## Sn2Mg3Sr (C2/m)
r²SCAN results
average volume of strontium atoms by Bader partitioning: 22.3 Å3
average volume of magnesium atoms by Bader partitioning: 9.1 Å3
average volume of tin atoms by Bader partitioning: 56.5 Å3

## C10H8N2OS2 (P-1)
r2SCAN+rVV10 results
average volume of carbon atoms by Bader partitioning: 10.0 Å3
average volume of hydrogen atoms by Bader partitioning: 6.0 Å3
average volume of oxygen atoms by Bader partitioning: 16.9 Å3
average volume of nitrogen atoms by Bader partitioning: 14.3 Å3
average volume of sulfur atoms by Bader partitioning: 22.5 Å3

## CuCo4Hf (F-43m)
r²SCAN results
average volume of hafnium atoms by Bader partitioning: 12.9 Å3
average volume of cobalt atoms by Bader partitioning: 12.4 Å3
average volume of copper atoms by Bader partitioning: 13.1 Å3

## YAuAl3 (Pnma)
r²SCAN results
average volume of yttrium atoms by Bader partitioning: 17.0 Å3
average volume of gold atoms by Bader partitioning: 35.3 Å3
average volume of aluminum atoms by Bader partitioning: 14.8 Å3

## KH2C10O8S4 (P-1)
r²SCAN results
average volume of potassium atoms by Bader partitioning: 20.7 Å3
average volume of hydrogen atoms by Bader partitioning: 1.2 Å3
average volume of carbon atoms by Bader partitioning: 8.0 Å3
average volume of oxygen atoms by Bader partitioning: 18.0 Å3
average volume of sulfur atoms by Bader partitioning: 22.3 Å3

## KGaS2 (potassium thiogallate) (C2/c)
r²SCAN results
average volume of potassium atoms by Bader partitioning: 21.4 Å3
average volume of gallium atoms by Bader partitioning: 12.4 Å3
average volume of sulfur atoms by Bader partitioning: 32.9 Å3

## NiCu6Zn12 (R-3)
r²SCAN results
average volume of nickel atoms by Bader partitioning: 11.7 Å3
average volume of copper atoms by Bader partitioning: 12.7 Å3
average volume of zinc atoms by Bader partitioning: 13.3 Å3

## WCoSrO6 (C2)
r2SCAN+U results
average volume of strontium atoms by Bader partitioning: 17.5 Å3
average volume of cobalt atoms by Bader partitioning: 6.7 Å3
average volume of tungsten atoms by Bader partitioning: 8.6 Å3
average volume of oxygen atoms by Bader partitioning: 14.3 Å3

## Ir2Sr3C (C2/c)
r²SCAN results
average volume of strontium atoms by Bader partitioning: 20.7 Å3
average volume of iridium atoms by Bader partitioning: 34.8 Å3
average volume of carbon atoms by Bader partitioning: 15.2 Å3

## Ti2NiAl3 (P63/mmc)
r²SCAN results
average volume of titanium atoms by Bader partitioning: 12.5 Å3
average volume of nickel atoms by Bader partitioning: 24.2 Å3
average volume of aluminum atoms by Bader partitioning: 13.3 Å3

## LuPS4 (lutetium thiophosphate) (P21/c)
r2SCAN+rVV10 results
average volume of lutetium atoms by Bader partitioning: 13.9 Å3
average volume of phosphorus atoms by Bader partitioning: 9.8 Å3
average volume of sulfur atoms by Bader partitioning: 28.3 Å3

## PaLa2Rb2S6 (C2/m)
r2SCAN+rVV10 results
average volume of rubidium atoms by Bader partitioning: 29.3 Å3
average volume of lanthanum atoms by Bader partitioning: 21.6 Å3
average volume of protactinium atoms by Bader partitioning: 20.5 Å3
average volume of sulfur atoms by Bader partitioning: 35.6 Å3